First-principles data

Pb2RuTaO6 (P4/mmm), under 10 GPa by HSEsol -> highest spin moment of any atom 0.766 Bohr magnetons